Computed values

methyl-functionalized amorphous SiO₂ (model of SiOCH) with 2.8 Si-CH₃/nm² and 1.4 OH/nm², SiH3(NSi2H6) adsorbed, simulation cell cross-section 1.45 nm²; transition-state theory on HSE06-D3(BJ)//r2SCAN+rVV10 (remark: not checked against measurements; one patch of a glass that a learned potential made; the slab may have a lower form); molecular desorption activation energy from the local Arrhenius slope at 250 °C 0.62 eV; log10 of the rate coefficient for molecular desorption in s⁻¹ at 150 °C 9.3; log10 of the rate coefficient for molecular desorption in s⁻¹ at 250 °C 10.7; log10 of the rate coefficient for molecular desorption in s⁻¹ at 350 °C 11.7; log10 of the rate coefficient for molecular desorption in s⁻¹ at 450 °C 12.3
amorphous Al₂O₃ surface bearing 7.2 OH groups per nm², Mo(CO)6 adsorbed on a full inhibitor layer of bis(dimethylamino)dimethylsilane (bound by SiMe2(NMe2)2 + H* → SiC4H12N* + C2H7N; 1.8 per nm²), less one molecule per cell,, simulation cell cross-section 1.11 nm²; transition-state theory on optB88-vdW//r2SCAN+rVV10 (remark: not checked against measurements; one patch of a glass that a learned potential made; the slab has a lower form; with estimated vibrations); molecular desorption activation energy from the local Arrhenius slope at 250 °C 0.81 eV; log10 of the rate coefficient for molecular desorption in s⁻¹ at 150 °C 6.7; log10 of the rate coefficient for molecular desorption in s⁻¹ at 250 °C 8.6; log10 of the rate coefficient for molecular desorption in s⁻¹ at 350 °C 9.8
clean Cu(111), bis(cyclopentadienyl)ruthenium adsorbed, simulation cell cross-section 0.88 nm²; transition-state theory on rev-vdW-DF2//r2SCAN+rVV10 (remark: this method missed its lab check on desorption); molecular desorption activation energy from the local Arrhenius slope at 250 °C 0.47 eV; log10 of the rate coefficient for molecular desorption in s⁻¹ at 150 °C 10.3; log10 of the rate coefficient for molecular desorption in s⁻¹ at 250 °C 11.4; log10 of the rate coefficient for molecular desorption in s⁻¹ at 350 °C 12.1; log10 of the rate coefficient for molecular desorption in s⁻¹ at 450 °C 12.6
bare Ru(0001), isopropoxodimethylaluminium adsorbed on a full inhibitor layer of acetic acid (bound by AcOH → C2H3O2* + ½ H2; 7.6 per nm²), less one molecule per cell,, 1.57 nm² cell; transition-state theory on r2SCAN+rVV10 (remark: not checked against measurements; the inhibitors move aside, over an unknown barrier; with estimated vibrations); molecular desorption activation energy from the local Arrhenius slope at 250 °C 1.16 eV; log10 of the prefactor of molecular desorption in s⁻¹ at 250 °C 19.6; log10 of the rate coefficient for molecular desorption in s⁻¹ at 150 °C 5.7; log10 of the rate coefficient for molecular desorption in s⁻¹ at 250 °C 8.4; log10 of the rate coefficient for molecular desorption in s⁻¹ at 350 °C 10.2
clean W(110), MoCl5 adsorbed on a full inhibitor layer of 1,2,4-triazole (bound by triazole → C2H3N3*; 2.7 per nm²), less one molecule per cell,, simulation cell cross-section 1.48 nm²; transition-state theory on optB88-vdW//r2SCAN+rVV10 (remark: not checked against measurements; with estimated vibrations); molecular desorption activation energy from the local Arrhenius slope at 400 °C 6.03 eV; log10 of the rate coefficient for molecular desorption in s⁻¹ at 250 °C -39.5; log10 of the rate coefficient for molecular desorption in s⁻¹ at 400 °C -26.5; log10 of the rate coefficient for molecular desorption in s⁻¹ at 550 °C -18.3
a-Si₃N₄ with an areal density of 4.3 per nm² for NH₂ and 4.3 per nm² for NH, Mo(CO)6 adsorbed on a full inhibitor layer of pivalic acid (bound by tBuCOOH + NH2* → C5H9O2* + NH3; 3.4 per nm²), less one molecule per cell,, simulation cell cross-section 1.16 nm²; transition-state theory on ωB97M-V//r2SCAN+rVV10 (remark: not checked against measurements; one patch of a glass that a learned potential made; the slab has a lower form; with estimated vibrations); molecular desorption activation energy from the local Arrhenius slope at 250 °C 0.55 eV; log10 of the rate coefficient for molecular desorption in s⁻¹ at 150 °C 9.9; log10 of the rate coefficient for molecular desorption in s⁻¹ at 250 °C 11.1; log10 of the rate coefficient for molecular desorption in s⁻¹ at 350 °C 12.0
hydroxylated monoclinic HfO₂(-111) surface with 2.3 terminal and 2.3 bridging OH groups per nm², MoO2Cl2 adsorbed, simulation cell cross-section 1.31 nm²; transition-state theory on r2SCAN+rVV10 (remark: not checked against measurements); molecular desorption activation energy from the local Arrhenius slope at 250 °C 2.29 eV; log10 of the prefactor of molecular desorption in s⁻¹ at 250 °C 18.4; log10 of the rate coefficient for molecular desorption in s⁻¹ at 150 °C -8.9; log10 of the rate coefficient for molecular desorption in s⁻¹ at 250 °C -3.6; log10 of the rate coefficient for molecular desorption in s⁻¹ at 350 °C -0.1; log10 of the rate coefficient for molecular desorption in s⁻¹ at 450 °C 2.4
TiN(111), with a full layer of O in the places of the next N, and H on one O in three, ethanol adsorbed, 0.93 nm² cell; transition-state theory on optB88-vdW//r2SCAN+rVV10 (remark: not checked against measurements); molecular desorption activation energy from the local Arrhenius slope at 250 °C 0.74 eV; log10 of the rate coefficient for molecular desorption in s⁻¹ at 150 °C 7.9; log10 of the rate coefficient for molecular desorption in s⁻¹ at 250 °C 9.6; log10 of the rate coefficient for molecular desorption in s⁻¹ at 350 °C 10.7; log10 of the rate coefficient for molecular desorption in s⁻¹ at 450 °C 11.5
clean Si(100)-p(2×2) with buckled dimers, Ge2H6 adsorbed, simulation cell cross-section 1.18 nm²; transition-state theory on optB88-vdW//r2SCAN+rVV10 (remark: not checked against measurements); molecular desorption activation energy from the local Arrhenius slope at 250 °C 0.68 eV; log10 of the rate coefficient for molecular desorption in s⁻¹ at 150 °C 7.9; log10 of the rate coefficient for molecular desorption in s⁻¹ at 250 °C 9.5; log10 of the rate coefficient for molecular desorption in s⁻¹ at 350 °C 10.5; log10 of the rate coefficient for molecular desorption in s⁻¹ at 450 °C 11.3